Simulation summary

We ran DFT (r2SCAN) on an O atom (neighbours In at 2.03 Å (which has 6 O), In at 2.04 Å (5 O), In at 2.07 Å (5 O); 2.66 Å from the defect) at interstitial H (charge -1; as H on metal; nearest metals In at 1.8 Å, In at 2.1 Å, Zn at 2.9 Å, In at 3.4 Å and In at 3.5 Å) in amorphous InGaZnO4 of low density (5.53 g/cm³) (remark: such values missed their lab check; a learned potential made the glass; usually not the lowest form at this charge) and found that its quadrupole coupling C_Q of ¹⁷O is 5.09 MHz and its field-gradient asymmetry η is 0.37.